We ran r²SCAN+rVV10 on NpCl4 (I41/amd) and found that its electron effective mass m* is 8.70 mₑ.

When FeNiGa (P3m1, no. 156) is calculated with r2SCAN, the Fe 3d PDOS per atom integrated over occupied states is 6.8, the barycentre of the filled part of the Fe 3d band referenced to the Fermi energy is -2.73 eV, the Ni 3d PDOS per atom integrated over occupied states is 8.9, the barycentre of the filled part of the Ni 3d band referenced to the Fermi energy is -2.44 eV, the Ga 4s PDOS per atom integrated over occupied states is 1.2 and the barycentre of the filled part of the Ga 4s band referenced to the Fermi energy is -7.74 eV.

We ran r2SCAN on europium-151 Mössbauer spectra of EuHf(AsO4)2 (C2, no. 5) and found that its Eu Mössbauer shift δ (w.r.t. EuF3) is -14.6 mm/s, its Mössbauer quadrupole coupling of europium is -14.87 mm/s, its main component Vzz of the EFG tensor at Eu is -11.8 ×10²¹ V/m² and its (Vxx − Vyy)/Vzz at the Eu site is 0.77.

We ran r²SCAN+rVV10 on Cs2AgI5 (Fmmm, no. 69) and found that its m*_DOS (electrons) is 3.6 mₑ, its CB effective density of states at 300 K is 1.7e+20 cm⁻³, its energy offset of the second conduction band from the first is 2.28 eV, its hole effective mass is 0.29 mₑ, its valence band DOS mass is 2.5 mₑ and its hole effective density of states (Nv) at 300 K is 9.6e+19 cm⁻³.

We ran r2SCAN on BaRhAl6 (P4/mmm, no. 123) and found that its volume-normalized absorption cross section of a small nanosphere in water (400–700 nm) is 17 μm²/μm³ and its volume-normalized absorption cross section of a small nanosphere in water (700–1350 nm) is 5.9 μm²/μm³.

When LaPt2In (R-3m, no. 166) is calculated with r2SCAN, the volume per atom is 22.4 Å3/atom.

When Na2Sm2PaS6 (C2/m) is calculated with r²SCAN+rVV10, the hole effective density of states (Nv) at 300 K is 7e+20 cm⁻³, the E(VB) − E(VB−1) in the spin channel of the valence-band maximum is 2.21 eV and the E_VBM − E_VBM(opposite spin) is 2.24 eV.

We ran r2SCAN on ZrCo6Ge6 (P6/mmm, no. 191) (remark: metallic, and in good metals electrons carry most of the heat) and found that its B/G is 1.72, its longitudinal wave speed cL is 6.21 km/s, its sound velocity vT (shear mode) is 3.55 km/s, its mean sound speed is 3.95 km/s, its Debye temp. is 501 K and its theoretical minimum κL is 1.3 W m⁻¹ K⁻¹.

We ran r2SCAN on LaNi2Ge3 (I4/mmm, no. 139) and found that its density of electronic states at εF is 0.51 per eV per atom.

We ran r2SCAN on Ca3Cu4Ge4 (Immm, no. 71) and found that its imaginary part of the interband dielectric function at 3 eV is 8.7 and its imaginary part of the interband dielectric function at 5 eV is 7.1.

We ran r2SCAN on Ta6CoGa2 (P-62m, no. 189) and found that its ħω_p (intraband, unscreened) is 3.64 eV, its lowest of the three principal unscreened plasma energies is 2.02 eV, its lowest-energy plasmon is 20.42 eV, its solar absorptance of an opaque sample is 42 %, its T_lum (film thickness 10 nm) is 20 % and its spectral extent of optical hyperbolicity is 0.00 eV.

We ran r2SCAN on LaAuAl3 (I4mm, no. 107) and found that its density of electronic states at εF is 0.24 per eV per atom.

We ran r2SCAN on Zr6MnAg (I4/mmm) and found that its average Bader volume per Zr atom is 20.8 Å^3, its average Bader volume per Mn atom is 21.1 Å^3 and its average Bader volume per Ag atom is 23.7 Å^3.

We ran r2SCAN on LiTl(CO3)2 (R-3, no. 148) and found that its average Bader volume per Li atom is 3.1 Å^3, its average Bader volume per Tl atom is 15.3 Å^3, its average Bader volume per C atom is 3.0 Å^3 and its average Bader volume per O atom is 13.2 Å^3.

We ran r2SCAN on Ba2MgAlSi2 (Ibam, no. 72) and found that its (ρλ)_max (worst transport axis) is 45.9 ×10⁻¹⁶ Ω m² and its degree of transport spin polarisation is 16 %.

When CsAgO (I4/mmm, no. 139) is calculated with r²SCAN+rVV10 shifted to the HSE06 gap, the ordinary refractive index at 589 nm is 2.11 and the index of refraction for c-polarized light (589 nm) is 1.93.